Task: estimate the DFT (PBE) result for a Ge-on-Al substitution (next to 6 Al, 3 Nb and 3 Ti) in trigonal Al2Nb3TiC2 in P3m1 (sublattice concentration 1/8).
Answer: density of states within about 0.4 eV of the Fermi level 0.358 states/eV per atom

Q: What does revPBE give for a (110) slab of B2 MnNi (film thickness 4.1 Å)?
A: The density of states within about 0.2 eV of the Fermi level is 0.599 states/eV per atom, the spin polarisation near the Fermi level is -22.61 % and the largest spin moment on one atom is 3.853 μB.

Q: What does DFT (PBEsol) give for Al4N2SbP in Pm?
A: The calculated band gap is 0.00 eV.

Task: estimate the r2SCAN meta-GGA result for orthorhombic In2Ca in Cmcm (with +1% equibiaxial strain applied parallel to (10-10)).
Answer: density of states within about 0.4 eV of the Fermi level 0.145 states/eV per atom

Q: What does PET-OMat-S (machine-learned potential) give for triclinic Ga6As3PSb2 in P1?
A: The volume is 25.2 Å³ per atom.

Task: estimate the PET-OMAD-S (machine-learned potential) result for a (010) slab of orthorhombic ordered Zr0.5Ti0.5Ge in Amm2 (film thickness 3.9 Å).
Answer: surface energy 1.75 J/m²

Task: estimate the r2SCAN meta-GGA result for PbSnO2 in P4mm (remark: doubtful: it includes the strain energy of another functional's geometry).
Answer: energy of formation -1.32 eV per atom

Task: estimate the PET-OMAD-S (machine-learned potential) result for AlTi2C MAX phase in P6_3/mmc.
Answer: energy of formation -0.76 eV per atom

Q: What does r²SCAN+D3(BJ) give for a neutral Si antisite on the C site in tetragonal Ge2SiC in P-4m2 (32-atom simulation cell)?
A: The density of states within about 0.4 eV of the Fermi level is 0.045 states/eV per atom.

Q: What does DFT (PBE) give for monoclinic Sn2Ge2SSe3 in Pm?
A: The mean electron mass is 0.21 electron masses.

Q: What does rVV10 give for the neutral Sb self-interstitial in rhombohedral GeSb2Se2Te2 in R3m (28-atom simulation cell)?
A: The largest shift of a host atom is 1.010 Å.

Q: What does PET-OMat-S (machine-learned potential) give for orthorhombic MoSn2VO8 in Imm2?
A: The shear modulus (Hill average) is 82.29 GPa, the Young's modulus (Hill average) is 216.5 GPa, the highest zone-centre vibration of the computed cell is 784.5 cm⁻¹, the energy of mixing from V3MoO8 and Sn3MoO8 in the Immm structure is 19.20 meV/atom, the Poisson's ratio (Hill average) is 0.315 and the longitudinal speed of sound in a polycrystal is 7.145 km/s.